DFT results

Within HSE06-D3(BJ)//r2SCAN+rVV10, the reaction O-Si(NCO)3* + H2O → O-Si(NCO)2(OH)* + HNCO (co-reactant's ligand exchange; following O-H* + Si(NCO)4 → O-Si(NCO)3* + HNCO; the grafted Si is bonded to one O of the surface) on α-cristobalite SiO2(101) with a single-silanol density of 4.9 nm⁻² (computational cell spanning 1.63 nm^2) is found to have a calculated thin-slab Eg including surface states prior to reaction of 7.24 eV, a pre-reaction HOMO level of the slab relative to E_vac of -8.60 eV, a lowest unoccupied eigenvalue of the slab prior to the step (E_vac = 0) of -1.36 eV, a calculated transition-state bandgap of the thin slab with surface states included of 6.77 eV, a calculated electronic gap of the thin slab model with its surface states following the reaction and release of any volatile product of 7.48 eV and a post-reaction HOMO level of the slab relative to E_vac (any gaseous by-product removed) of -8.85 eV.

The etch step (*N)2(*NH)SiH + HF(g) + HF(g) → (*N)(*NH)SiHF + *NH + HF(g) (HF breaking the Si-N back bond (to *N), with a second HF as the proton's relay) on β-Si3N4(0001) at 6.0 Si-H/nm² plus 6.0 NH/nm² (lateral cell size: 1.50 nm²) was studied in HSE06-D3(BJ)//r2SCAN+rVV10, where its calculated Eg of the thin slab before reaction, surface states included equals 4.92 eV, its E_HOMO (slab, before reaction, vs. vacuum) equals -5.74 eV, its vacuum-referenced lowest unoccupied eigenvalue of the slab prior to the step equals -0.82 eV, its calculated E_LUMO − E_HOMO of the reacted thin slab (surface states counted, any gas product removed) equals 4.95 eV, its E_HOMO of the reacted slab (E_vac = 0, any gas product removed) equals -5.80 eV and its slab LUMO energy vs. vacuum after reaction, with any gas-phase product removed equals -0.86 eV.

Within HSE06-D3(BJ)//r2SCAN+rVV10, the reaction O-H* + O-Al(OMe)2* → (O)2Al(OMe)* + MeOH (later ligand exchange; following O-H* + Al(OMe)3 → O-Al(OMe)2* + MeOH; the grafted Al is bonded to one O and two OH of the surface) on hydroxylated α-Al2O3(0001), with 15.3 bridging OH per nm² (1.37 nm² cell) is found to have a calculated thin-slab Eg including surface states prior to reaction of 5.64 eV, a pre-reaction HOMO level of the slab relative to E_vac of -6.54 eV, a lowest unoccupied eigenvalue of the slab prior to the step (E_vac = 0) of -0.90 eV, a calculated transition-state bandgap of the thin slab with surface states included of 5.65 eV, a calculated electronic gap of the thin slab model with its surface states following the reaction and release of any volatile product of 5.74 eV and a post-reaction HOMO level of the slab relative to E_vac (any gaseous by-product removed) of -6.62 eV.

The etch step (*Si)(*SiH)2SiH + H2O(g) + H2O(g) → (*SiH)2SiH(OH) + *SiH + H2O(g) (H2O breaking the Si-Si back bond, with a second H2O as the proton's relay) on Si(110) with a monolayer of H (one on each outermost Si atom) (lateral cell size: 1.25 nm²) was studied in HSE06-D3(BJ)//r2SCAN+rVV10 (remark: its k-points omit Γ, so the gap may be too wide), where its calculated Eg of the thin slab before reaction, surface states included equals 2.51 eV, its E_HOMO (slab, before reaction, vs. vacuum) equals -5.54 eV, its vacuum-referenced lowest unoccupied eigenvalue of the slab prior to the step equals -3.03 eV, its calculated E_LUMO − E_HOMO of the reacted thin slab (surface states counted, any gas product removed) equals 2.55 eV, its E_HOMO of the reacted slab (E_vac = 0, any gas product removed) equals -5.35 eV and its slab LUMO energy vs. vacuum after reaction, with any gas-phase product removed equals -2.80 eV.